Computed values

Cr3Se4 [R-3, #148] was studied in MACE-MPA-0 (machine-learned potential), where its lowest Γ-point phonon frequency excluding acoustic modes (imaginary reported as negative) equals 66.32 cm⁻¹. N2NbY [P-6m2, #187] was studied in r2SCAN meta-GGA, where its calculated VBM–CBM gap equals 0.00 eV. Na2BrI [P4/mmm] was studied in DFT (PBEsol), where its Hill shear modulus equals 10.56 GPa, its Hill-averaged Young's modulus equals 26.84 GPa, its total energy with respect to the Imma structure equals 5.86 meV/atom, its isotropic Poisson ratio (VRH) equals 0.272 and its longitudinal wave speed cL in a polycrystal equals 3.077 km s⁻¹. HfTa2Mn3 [I4/mmm] (I4/mmm order with 56% unlike pairs) was studied in MACE-MPA-0 (machine-learned potential), where its E − E(P4/mmm ordering) equals 1.768 meV/atom. Within DFT (PBEsol), SnCdZn2O4 [P3m1] is found to have a calculated VBM–CBM gap of 0.00 eV. In the lab, AlAu2 (γ) shows a formation enthalpy of -104.7 kJ/mol. AlAu2 [P63/mmc, #194] was studied in revTPSS (remark: doubtful: it includes the strain energy of another functional's geometry), where its E_form equals -0.27 eV per atom. SrMoO3 [Imma] (+6.75% shear strain between [100] and [001]) was studied in r2SCAN meta-GGA, where its near-Fermi-level density of states (DOS, window half-width ≈ 0.2 eV) equals 0.415 states/eV per atom, its E_strain equals 17.97 meV/atom and its tangential stress equals 6.621 GPa. C2H4Sb4 [P21/c, #14] (+2% (010) biaxial strain, out-of-plane dimension fixed) was studied in r2SCAN+D3(BJ), where its near-Fermi-level density of states (DOS, window half-width ≈ 0.4 eV) equals 0.144 states/eV per atom, its E_strain equals 2.594 meV/atom and its mean in-plane stress (negative in compression) equals 1.119 GPa. Within r2SCAN meta-GGA, GaAl4BP6 [Cm] is found to have an electron band mass of 0.36 m₀. HOScSe [P21/m, #11] was studied in DFT (PBEsol), where its E_form equals -1.88 eV per atom. Within SevenNet-0 (machine-learned potential), CoRu7 [R-3m, #166] is found to have a V/N of 13.5 Å^3/atom. HfO4Ti [P-421m, #113] (+0.8% biaxial strain parallel to (001)) was studied in DFT (PBEsol) (remark: without LO-TO splitting), where its highest Γ-point phonon frequency equals 786 cm⁻¹. Al6AsN2P3 [P3m1, #156] (at p = 8 GPa) was studied in HSE06 hybrid DFT, where its calculated direct gap Eg,dir equals 0.279 eV. Within revM11, Ba3CaO4 [Cmmm, #65] is found to have a calculated direct gap Eg,dir of 8.401 eV. C10H6Se2 [P-1, #2] (+1% biaxial strain parallel to (001)) was studied in r2SCAN+D3(BJ), where its E_strain equals 0.203 meV/atom and its mean in-plane stress (negative in compression) equals 0.252 GPa. FeGa3 [P42/mnm, #136] (+6.75% [100]/[001] shear strain) was studied in HSE06 hybrid DFT, where its calculated direct gap Eg,dir equals 1.420 eV. Within HSE06 hybrid DFT, C2N3Ti8 [C2/m, #12] (at p = 6 GPa) is found to have a near-Fermi-level density of states (DOS, window half-width ≈ 0.4 eV) of 0.365 states/eV per atom. Within DFT (PBEsol), As2GeMg [I-42d, #122] (-1.2% biaxial strain parallel to (100)) is found to have a calculated direct gap Eg,dir of 0.715 eV. Rb2Se4Sn2Sr [C2/m, #12] (cell parameters taken from Rb2SrSn2S4) was studied in r2SCAN meta-GGA, where its calculated VBM–CBM gap equals 0.92 eV. Within TASK, F6HgPt [R-3, #148] is found to have an electron band mass of 1.96 m₀. Within PET-MAD-S 1.6 (machine-learned potential), CRu6Sc2 [Fm-3m, #225] is found to have a lowest Γ-point phonon frequency excluding acoustic modes (imaginary reported as negative) of 77.45 cm⁻¹. Within TM, PdS5 [C2/m, #12] is found to have a V/N of 19.4 Å^3/atom. Within r2SCAN meta-GGA, PtTi2Zr [Ama2, #40] is found to have a V/N of 17.3 Å^3/atom. O9Pb2SnTi3 [P4/mmm, #123] was studied in r2SCAN meta-GGA, where its unit cell dimension a equals 3.933 Å, its unit cell dimension c equals 11.80 Å, its theoretical density equals 7.467 g/cm³, its nearest-neighbor distance averaged over all atoms equals 2.126 Å, its shortest bond length from Ti to its first coordination sphere equals 1.953 Å and its d_max from Ti to its first coordination shell equals 1.974 Å. Within MACE-MPA-0 (machine-learned potential), LiSbSr [P63/mmc, #194] (remark: without LO-TO splitting) is found to have a highest Γ-point phonon frequency of 327 cm⁻¹. Sr4CuAuAs2 [P4/mmm] (P4/mmm order with 33% unlike pairs) was studied in SevenNet-l3i5 (machine-learned potential), where its total energy with respect to the P4/mmm configuration with 100% unlike-atom pairs equals 19.70 meV/atom. Within HSE06+BSE, AlInMgO6Si [R3, #146] is found to have an index of refraction at 589 nm (excitons included) of 1.917. Within r2SCAN meta-GGA, Cl7K3Si [P4/mbm, #127] is found to have a theoretical density of 2.207 g/cm³, a nearest-neighbor distance averaged over all atoms of 2.604 Å, a unit cell dimension a of 9.446 Å, a unit cell dimension c of 6.637 Å and an average distance from the Cl site to its first coordination shell of 2.820 Å. Within r2SCAN meta-GGA, HgPbTe4Zn2 [P3m1, #156] is found to have a calculated VBM–CBM gap of 0.85 eV. Within RPA@PBEsol, Zr2InGe [P4/mmm] (remark: doubtful: it includes the strain energy of another functional's geometry) is found to have an E_form of -0.50 eV per atom. AlGaN4Sc2 [I-4, #82] (-3% uniaxial strain parallel to [110]) was studied in MACE-MPA-0 (machine-learned potential), where its E_strain equals 5.002 meV/atom and its uniaxial stress (tension positive) equals -4.342 GPa. Within HSE06 hybrid DFT, Ca2LuO6Ru [P4/mmm, #123] is found to have a total magnetic moment per atom of 0.29 μB per atom.